Simulation summary

When Co6VTiN2 (space group Fm-3m) is calculated with MACE-MPA-0 (machine-learned potential), the arithmetic mean of the Voigt and Reuss shear moduli is 120.4 GPa, the polycrystalline Young's modulus (Hill) is 309.3 GPa, the maximum zone-centre vibrational frequency of the computational cell is 536.4 cm-1, the excess enthalpy over a mechanical mixture of Pm-3m VCo3N and Pm-3m TiCo3N is 14.01 meV per atom, the Poisson's ratio (Voigt–Reuss–Hill average) is 0.284 and the speed of sound (longitudinal, polycrystalline) is 7.204 km/s.
We ran r2SCAN meta-GGA on a P substitutional on O (3-fold site) in polar orthorhombic HfO2 (space group Pca21) (1 in 16) and found that its net μ_spin per cell is 1 μ_B and its maximum site-projected spin moment is 0.387 μ_B.
We ran DFT (PBE) on Mo at a substitutional site in face-centered cubic Tc (1 in 27) and found that its a is 3.873 Å, its ⟨dNN⟩ (dopant site, 12-fold coordination) is 2.764 Å and its atomic volume change ΔΩ/Ω0 is 0.397 %.
We ran DFT-LDA on a Se substitutional on Br in ordered CsCl0.75Br0.25 (space group Pmmm) (1 in 4) and found that its calculated largest gap near EF is 3.506 eV and its calculated HOMO-LUMO gap is 0.000 eV.